spinel cadmium chromite (spins antiparallel between neighbouring (001) planes) was studied in SCAN, where its theoretical minimum direct band gap equals 2.530 eV.

rhombohedral Zn₂SSe (#160) (under uniaxial strain of +1.6% in the [0001] direction, other dimensions fixed) was studied in DFT (PBEsol) (remark: without LO-TO splitting), where its highest Γ-point phonon frequency equals 290 cm⁻¹.

Within r2SCAN+D3(BJ), 6H-silicon carbide (initial space group P63mc, form 2) (remark: doubtful: it includes the strain energy of another functional's geometry) is found to have a ΔH_f of -0.4 eV atom⁻¹. Experimentally, it has a formation enthalpy of -65.2 kJ/mol (6H, 298 K).

Within DFT (PBE), trigonal SrMg₂SnH₈ (#164) is found to have a ΔH_f of 0.1 eV atom⁻¹.

Within DFT (PBEsol), trigonal InGa₂P₃ (#156) is found to have a density of 4.406 g/cc, a mean NN distance of 2.380 angstrom, an a-axis length of 3.945 angstrom, a lattice parameter c of 9.708 angstrom and a mean distance between the phosphorus site and the 4 closest atoms of 2.421 angstrom.

Mg2CuZnO4 (P4mm) was studied in AM05, where its theoretical band gap equals 0.0 eV.

hexagonal Ga₂SbBr (#187) was studied in DFT (LDA), where its DOS near E_F (about ±0.2 eV) equals 0.227 states/eV per atom.

Within DFT (PBEsol), rhombohedral GaAl₄As₅ (#160) is found to have an average volume per atom of 23 A^3/atom.

trigonal CrCuSeTe (#156) was studied in MACE-MPA-0 (machine-learned potential) (remark: without LO-TO splitting), where its highest Γ-point phonon frequency equals 187 cm⁻¹.

tetragonal Cu₂CN₂ (#139) ((100) biaxial strain, ε = -1.5%) was studied in MACE-MPA-0 (machine-learned potential) (remark: without LO-TO splitting), where its highest Γ-point phonon frequency equals 1930 cm⁻¹.

Within DFT (PBEsol), trigonal Ga₂AlN₃ (#156) ((0001) biaxial strain, ε = +1.5%) is found to have an a-axis length of 3.199 angstrom, a lattice parameter c of 7.671 angstrom, a density of 5.090 g/cc, a mean NN distance of 1.929 angstrom, a shortest center-to-vertex distance in the Ga coordination polyhedron of 1.948 angstrom and a maximum distance from Ga to its first-shell neighbors of 1.962 angstrom.

Within DFT (PBE), rhombohedral Pd₇Ni₆Hg₆Al₇ (#148) is found to have a magnetic moment per atom of 0.0 μB per atom.

Within DFT (PBEsol), tetragonal Sr₂TiHfO₆ (#87) (remark: doubtful) is found to have a directionally averaged hole effective mass (harmonic mean) of 1.899 m0.

Within DFT (LDA), hexagonal molybdenum phosphide (MoP) (#194) is found to have a density of 7.521 g/cc, a mean NN distance of 2.434 angstrom, an a-axis length of 3.186 angstrom, a lattice parameter c of 6.377 angstrom and a mean distance between the phosphorus site and the 6 closest atoms of 2.434 angstrom. Measurements on MoP (P-6m2) find a density of 7.34 g/cm³.

cubic Ga₄Sb₃Bi (#215) was studied in PET-OMAD-S (machine-learned potential), where its ΔH_f equals -0.1 eV atom⁻¹.

Within vdW-DF-cx, HfZr3Cu2 (P2/m) (+3% shear strain between [001] and [010]) is found to have a DOS near E_F (about ±0.4 eV) of 0.663 states/eV per atom, a strain energy E_s of 3.488 meV atom⁻¹ and a shear stress component of 2.044 GPa.